Simulation summary

Q: What does r2SCAN+rVV10 give for monoclinic BaMgSe$_{4}$Si [P2$_{1}$/m]?
A: The electron density of states mass is 0.59 m_e, the effective density of conduction states at 300 K is 1.1e+19 per cm³, the distance to the next conduction band is 0.53 eV, the hole mass is 0.94 m_e, the hole density of states mass is 1.5 m_e and the effective density of valence states at 300 K is 4.7e+19 per cm³.

Q: What does r2SCAN give for monoclinic O$_{6}$PuS [P2$_{1}$/c]?
A: The electron density of states mass is 8.2 m_e, the effective density of conduction states at 300 K is 5.9e+20 per cm³, the distance to the next conduction band of its spin is 0.00 eV, the distance to the conduction bottom of the other spin is 0.28 eV, the hole mass is 20 m_e and the hole density of states mass is 10 m_e.

Task: estimate the r2SCAN result for rhombohedral AgBiSe2 [R-3m].
Answer: electron density of states mass 0.22 m_e, effective density of conduction states at 300 K 2.6e+18 per cm³, distance to the next conduction band 1.64 eV, hole mass 0.28 m_e, hole density of states mass 1.5 m_e and effective density of valence states at 300 K 4.6e+19 per cm³

Q: What does r2SCAN give for tetragonal CsH$_{6}$K$_{2}$Mn [I4/mmm]?
A: The electron density of states mass is 0.99 m_e, the effective density of conduction states at 300 K is 2.5e+19 per cm³, the distance to the next conduction band of its spin is 0.24 eV, the hole mass is 21 m_e, the hole density of states mass is 15 m_e and the effective density of valence states at 300 K is 1.4e+21 per cm³.

Q: What does r2SCAN give for monoclinic MgS$_{2}$Zn [Cm]?
A: The electron density of states mass is 0.25 m_e, the effective density of conduction states at 300 K is 3.1e+18 per cm³, the distance to the next conduction band is 0.60 eV, the hole mass is 1.6 m_e, the hole density of states mass is 2.7 m_e and the effective density of valence states at 300 K is 1.1e+20 per cm³.

Q: What does r2SCAN give for monoclinic F$_{2}$O$_{2}$Sr$_{2}$ [C2/m]?
A: The electron density of states mass is 2.6 m_e, the effective density of conduction states at 300 K is 1e+20 per cm³, the distance to the next conduction band is 1.39 eV, the hole mass is 3.1 m_e, the hole density of states mass is 5.5 m_e and the effective density of valence states at 300 K is 3.2e+20 per cm³.

Task: estimate the r2SCAN+rVV10 result for monoclinic PaTe$_{3}$Tl$_{2}$ [C2/m].
Answer: electron density of states mass 9.2 m_e, effective density of conduction states at 300 K 7e+20 per cm³, distance to the next conduction band of its spin 0.00 eV, hole density of states mass 28 m_e, effective density of valence states at 300 K 3.8e+21 per cm³ and distance to the next valence band of its spin 0.43 eV

Q: What does r2SCAN+rVV10 give for monoclinic Br$_{4}$GaKZn [P2$_{1}$/m]?
A: The electron density of states mass is 1.7 m_e, the effective density of conduction states at 300 K is 5.3e+19 per cm³, the distance to the next conduction band is 0.17 eV, the hole mass is 1.7 m_e, the hole density of states mass is 2.4 m_e and the effective density of valence states at 300 K is 9.2e+19 per cm³.

Q: What does r2SCAN+rVV10 give for triclinic C$_{12}$H$_{14}$O$_{3}$ [P-1]?
A: The electron density of states mass is 6.7 m_e, the effective density of conduction states at 300 K is 4.3e+20 per cm³, the distance to the next conduction band is 0.08 eV, the hole mass is 7.7 m_e, the hole density of states mass is 8.3 m_e and the effective density of valence states at 300 K is 6e+20 per cm³.

Task: estimate the r2SCAN+rVV10 result for tetragonal C$_{24}$H$_{20}$O$_{4}$PRe [I-4].
Answer: electron density of states mass 9.4 m_e, effective density of conduction states at 300 K 7.2e+20 per cm³, distance to the next conduction band 0.22 eV, hole mass 15 m_e, hole density of states mass 13 m_e and effective density of valence states at 300 K 1.2e+21 per cm³

Q: What does r2SCAN+rVV10 give for monoclinic C$_{2}$H$_{3}$MnN$_{9}$O [P2$_{1}$/c]?
A: The electron density of states mass is 6.6 m_e, the effective density of conduction states at 300 K is 4.3e+20 per cm³, the distance to the next conduction band of its spin is 0.01 eV, the hole density of states mass is 21 m_e, the effective density of valence states at 300 K is 2.4e+21 per cm³ and the distance to the next valence band of its spin is 0.06 eV.

Task: estimate the r2SCAN+U result for triclinic AgNi$_{2}$O$_{6}$Te [P1].
Answer: electron density of states mass 2.6 m_e, effective density of conduction states at 300 K 1.1e+20 per cm³, distance to the next conduction band of its spin 2.39 eV, distance to the conduction bottom of the other spin 1.46 eV, hole mass 1.9 m_e and hole density of states mass 1.6 m_e

Task: estimate the r2SCAN result for orthorhombic Li$_{4}$O$_{4}$Sn [Cmcm].
Answer: electron density of states mass 0.54 m_e, effective density of conduction states at 300 K 9.9e+18 per cm³, distance to the next conduction band 1.59 eV, hole mass 3.7 m_e, hole density of states mass 5.0 m_e and effective density of valence states at 300 K 2.8e+20 per cm³

Task: estimate the r2SCAN result for tetragonal CaK$_{2}$Nb$_{2}$O$_{7}$ [I4/mmm].
Answer: electron density of states mass 1.2 m_e, effective density of conduction states at 300 K 3.2e+19 per cm³, distance to the next conduction band 0.08 eV, hole mass 3.7 m_e, hole density of states mass 8.6 m_e and effective density of valence states at 300 K 6.4e+20 per cm³

Task: estimate the r2SCAN result for triclinic CaO$_{5}$PdV [P-1].
Answer: electron density of states mass 4.0 m_e, effective density of conduction states at 300 K 2e+20 per cm³, distance to the next conduction band of its spin 0.47 eV, hole mass 4.7 m_e, hole density of states mass 6.9 m_e and effective density of valence states at 300 K 4.5e+20 per cm³

Task: estimate the r2SCAN result for monoclinic Ca$_{2}$HfN$_{4}$Sn [P2/m].
Answer: electron density of states mass 0.47 m_e, effective density of conduction states at 300 K 8e+18 per cm³, distance to the next conduction band 0.26 eV, hole mass 0.60 m_e, hole density of states mass 0.92 m_e and effective density of valence states at 300 K 2.2e+19 per cm³